Computed values

Calculations on an N vacancy near the SiO2/Si3N4 interface (3.1 Å into the amorphous Si3N4 from interface 1, at a site bonded to 3 Si) with TASK (remark: one site in one model; shallow levels aren't counted) yield a stable charge with the Fermi level at the VBM of amorphous Si3N4 of 1 e and a stable charge with the Fermi level at the CBM of amorphous Si3N4 of -4 e.